Computed values

Q: What does r2SCAN with spin-orbit coupling give for HgGeTe (space group Pnma)?
A: The inversion energy by r2SCAN (negative if inverted) is -0.69 eV.

Task: estimate the r2SCAN with spin-orbit coupling result for Rh2InTe (rhodium indium telluride) (space group P21/c).
Answer: inversion energy by r2SCAN (negative if inverted) -0.05 eV

Task: estimate the r2SCAN with spin-orbit coupling result for indium monobismuthide (InBi) (space group F-43m).
Answer: inversion energy by r2SCAN (negative if inverted) -2.12 eV